Simulation summary

We ran r2SCAN meta-GGA on the (010) surface of Ca5LaN4 (C2/m) (3.6 Å film) and found that its work function is 2.22 eV. We ran HSE06 hybrid DFT on the (001) face of C2MoU (Pnma, No. 62) (16.5 Å film) and found that its work function is 5.01 eV. We ran DFT (PBEsol) on a (0001)-oriented film of GeIrZn2 (about 8 Å thick (on the ordered crystal's own axes), with Cd for the outermost Zn) and found that its work function is 3.20 eV. When the (001) face of Nb2Ti3 (I4/mmm, No. 139) (14.5 Å film) is calculated with HSE06 hybrid DFT, the work function is 3.35 eV.